Computed values

Formula, Symmetry, Method, Result
RbHB2P2O9, P2_1/c, DFT-r2SCAN, distance between the nearest hydrogen and oxygen atoms 1.06 Å; distance between the nearest boron and oxygen atoms 1.41 Å; distance between the nearest phosphorus and oxygen atoms 1.49 Å; distance between the nearest rubidium and oxygen atoms 3.02 Å
Zr3Ir2Zn, P4/mmm, DFT-r2SCAN, distance between the nearest zirconium and iridium atoms 2.84 Å; distance between the nearest zirconium and zinc atoms 2.89 Å
Ag2PdBr4, Cmce, r2SCAN+rVV10, distance between the nearest palladium and bromine atoms 2.46 Å; distance between the nearest silver and bromine atoms 2.74 Å
ScSn, I41/amd, DFT-r2SCAN, distance between the nearest scandium and tin atoms 2.98 Å
Ca3Cu8Sn4, P6_3mc, DFT-r2SCAN, first-neighbor distance r(Cu–Cu) 2.48 Å; distance between the nearest copper and tin atoms 2.62 Å; distance between the nearest calcium and copper atoms 3.14 Å
Rb2AlPu3O12, C2/m, r2SCAN+U, distance between the nearest aluminum and oxygen atoms 1.86 Å; distance between the nearest plutonium and oxygen atoms 1.88 Å; distance between the nearest rubidium and oxygen atoms 3.19 Å
Rb2ZnPu3O12, P-1, r2SCAN+U, distance between the nearest plutonium and oxygen atoms 1.83 Å; distance between the nearest zinc and oxygen atoms 2.03 Å; distance between the nearest rubidium and oxygen atoms 3.20 Å
Ba2Pd2Ga, Immm, DFT-r2SCAN, distance between the nearest palladium and gallium atoms 2.61 Å; distance between the nearest barium and palladium atoms 3.33 Å